compound & space group & case & functional & calculated bandgap energy [eV] \\
\hline
ZnPd2In & Fm-3m & - & HISS & 0.00 \\
BaSr$_{2}$CaS$_{4}$ & P2/m & - & DFT-LDA & 2.12 \\
CaMgC$_{3}$ & Pmn2$_{1}$ & - & HSE & 1.93 \\
Y3BiO7 & Cmcm & - & evGW@r2SCAN & 3.65 \\
Co6Zn3SiGe2 & Cmmm & - & HISS & 0.00 \\
HfZrPtSe6 & P3m1 & -1% biaxial strain in the (0001) plane & r2SCAN+rVV10 & 0.30 \\
Mo$_{2}$Ru$_{4}$AgAl & R-3m & -3.6% uniaxial deformation along [0001], cell otherwise fixed & r²SCAN & 0.00 \\
Mo$_{4}$Rh$_{3}$Pt & Fmm2 & - & rev-vdW-DF2 & 0.00 \\
BaZn4Ge2Si & P4/mmm & - & HSE03 & 0.00 \\
HfTiNb$_{2}$Ge$_{2}$ & I4mm & - & HSE & 0.00 \\
PbSnSSe & R3m & +2.4% biaxial strain in the (0001) plane & DFT-LDA & 0.00 \\
Re$_{2}$Se$_{3}$Te & P-6m2 & - & HSE & 0.00 \\